r2SCAN gives the (0001) surface of EuCd2As2 in P-3m1 (14.2 Å film) (remark: doubtful) an electron work function of 3.26 eV. PBE gives the (110) surface of B2 CoFe in Pm-3m (8.0 Å film) an electron work function of 4.87 eV. r2SCAN+rVV10 predicts that an ultrathin sheet of C has an electron work function of 4.28 eV. PBEsol gives a (10-10)-oriented SiC surface in P63/mmc, hexagonal (slab thickness = 7.4 Å) an electron work function of 6.08 eV. In experiments on SiC (phase not stated), the work function is 3.5 eV (thermionic emission). LDA gives a (100)-oriented Ru2TiTa surface in Pmma, orthorhombic (slab thickness = 8.8 Å) an electron work function of 4.86 eV. WC predicts that a (010)-oriented ordered Ta0.5Nb0.5P surface in Pc, monoclinic (slab thickness = 9.4 Å) has an electron work function of 3.93 eV. PBEsol gives the (010) surface of WMo in Imma (8.9 Å film) an electron work function of 4.80 eV. PBEsol predicts that a (001)-oriented TaHf2C3 surface in Immm, orthorhombic (slab thickness = 14.5 Å) has an electron work function of 3.38 eV. PBE gives a (010)-oriented ordered Hf0.5Zr0.5Si surface in Pmc21, orthorhombic (slab thickness = 5.3 Å) an electron work function of 3.98 eV. PBE predicts that a (110)-oriented zinc-blende GaSb surface in F-43m, cubic (slab thickness = 6.5 Å) has an electron work function of 4.43 eV. As measured, it has a work function of 4.76 eV (single crystal, (110) face, p-type). PBEsol predicts that a (100)-oriented Ni2HfSi2 surface in I4/mmm, tetragonal (slab thickness = 3.8 Å) has an electron work function of 4.34 eV. PBE+rVV10L predicts that a (110)-oriented InTi surface in P4/mmm, tetragonal (slab thickness = 10.5 Å) has an electron work function of 4.18 eV.